DFT results

HISS + transition-state theory with r²SCAN prefactors gives an O vacancy with two H inside, in amorphous InGaO (cation ratio In:Ga = 1:5) (site average) (remark: a learned potential made the glass; not checked against measurements) a log₁₀(k/s⁻¹), 2 M–H → M–H + hydroxyl via the lowest barrier, charge state 0, 100 °C of -3.1 and a log₁₀(k/s⁻¹), 2 M–H → M–H + hydroxyl via the lowest barrier, charge state 0, 250 °C of 1.5.
r²SCAN + transition-state theory gives H_i in a-In-Sn-Zn-O (In:Sn:Zn = 3:1:2) (site average) (remark: a learned potential made the glass; not checked against measurements) a log₁₀ Γ (Γ in s⁻¹), minimum-barrier O-to-O proton hop, charge +1, T = 100 °C of 6.0, a log₁₀ Γ (Γ in s⁻¹), minimum-barrier O-to-O proton hop, charge +1, T = 250 °C of 7.9 and a log₁₀ Γ (Γ in s⁻¹), minimum-barrier O-to-O proton hop, charge +1, T = 400 °C of 9.1.
HSE06 + transition-state theory with r²SCAN prefactors predicts that Cl_i in a-In-Zn-O (In:Zn = 1:5) (site average) (remark: a learned potential made the glass; not checked against measurements; a lower hop is often missed; one hop doesn't show how mobile it is) has a log10 k_hop for Cl relocating by its lowest-barrier hop, k in s⁻¹, q = -1, 100 °C of -5.1, a log10 k_hop for Cl relocating by its lowest-barrier hop, k in s⁻¹, q = -1, 250 °C of 0.2 and a log10 k_hop for Cl relocating by its lowest-barrier hop, k in s⁻¹, q = -1, 400 °C of 3.1.
DD-PBE0 + transition-state theory with r²SCAN prefactors predicts that missing oxygen atom in amorphous In-Ga-Zn oxide with In, Ga and Zn in the atomic ratio 3:1:2 (site average) (remark: a learned potential made the glass; not checked against measurements; only 9 of 28 sites gave a value; in r2SCAN it would probably ionise first at most sites; a larger cell would probably lower r2SCAN's barrier at most sites) has a log10 of the vacancy jump rate in Hz at 100 °C, lowest-barrier jump, charge state 0 of -11.7 and a log10 of the vacancy jump rate in Hz at 400 °C, lowest-barrier jump, charge state 0 of -0.2.